Fe2Co5Sn (Pbam)
functional: r2SCAN
computed band gap: 0.0 eV

Ag2ZrTe3 (C2/m)
functional: evGW0
computed band gap: 1.0 eV

YSBr (Pmmn)
functional: HSE06
computed band gap: 3.9 eV

Mg2TeS (I-42d, No. 122)
functional: DD-r²SCANH with spin-orbit coupling
computed band gap: 4.2 eV

LiSr4B3N6 (Im-3m, No. 229)
functional: an optimally tuned hybrid with spin-orbit coupling
computed band gap: 4.0 eV

MgHgZn2Se4 (I-4, No. 82)
functional: HSE06
computed band gap: 1.9 eV

Hf7TcO16 (Fm-3m, No. 225)
functional: r²SCAN0
computed band gap: 3.1 eV

Tl2ThSe3 (P21/m, No. 11)
functional: HSE06
computed band gap: 2.0 eV

BiPd2Te3 (P21, No. 4)
functional: r2SCAN
computed band gap: 0.0 eV

ZrCl (Fm-3m, No. 225), non-spin-polarized
functional: r2SCAN
computed band gap: 0.0 eV

Sr2Pt7Ga12 (P-6, No. 174)
functional: r2SCAN
computed band gap: 0.0 eV

NiPdTe (Pnma, No. 62)
functional: PBEsol
computed band gap: 0.0 eV